Calculated properties

AM05 predicts that InAuO [P4/mmm, No. 123] has a formation energy of 0.08 eV/atom.
DFT (PBE) predicts that Sr2RuGeO6 [I4/m] has a formation energy of -1.94 eV/atom.
r2SCAN meta-GGA gives GeZrO3 [Pnma, No. 62] (remark: doubtful: it includes the strain energy of another functional's geometry) a formation energy of -2.53 eV/atom.
PBE+U gives grattarolaite (Fe3PO7) [R3m, No. 160] a formation energy of -2.05 eV/atom.